DFT results

formula  system  method  remark  Mo 3d5/2 core-level binding energy (CLBE, Fermi-level reference, aligned to one measured peak) [eV]  Mo 3d5/2 chemical shift referenced to the substrate's own Mo 3d5/2 line [eV]  Mo 3d5/2 core-level shift excluding final-state screening, relative to the same line of the substrate [eV]  final-state (screening) contribution to the Mo 3d5/2 binding energy shift from the substrate line [eV]
Mo(110), with half a layer of O in threefold hollows (2×1)  surface Mo atom (bonded to H, O and 10 Mo; 1.2 Å below the adsorbate-free surface's top heavy atom) beside reacted EtSH (split into C2H5S (on Mo) and H (on Mo)), coverage 0.89 per nm²  r²SCAN ΔSCF on r²SCAN+rVV10 geometries  its lab check passed, but had no case like this; other products may be lower  228.08  0.19  0.28  -0.09